Simulation summary

With DFT-r2SCAN, we obtain for Be3MgN8Si4 in P1 (non-spin-polarized) a theoretical minimum direct band gap of 6.01 eV.

With DFT-HSE06, we obtain for Ag2MgGeTe4 in I-4 a theoretical minimum direct band gap of 1.15 eV, a density of 5.32 g cm⁻³ and a ΔE vs. competing phases of -4 meV atom⁻¹.

Experimentally, Cu3TaSe4 (P-43m) has a band gap of 2.35 eV (sulvanite). With r2SCANh, we obtain for sulvanite-type Cu3TaSe4 in P-43m a theoretical minimum direct band gap of 2.93 eV, a theoretical band gap in the presence of spin-orbit coupling of 2.38 eV, a density of 6.23 g cm⁻³ and a ΔE vs. competing phases of -112 meV atom⁻¹.

Calculations on GaLiMo2O8 in P-1 with DFT-HSE06 yield a theoretical minimum direct band gap of 5.08 eV.